## Ta₃N₅, (001) thin film, approximately 10 Å thick, with Sb on the outermost Ta sites
r2SCAN results
ionization potential: 5.2 eV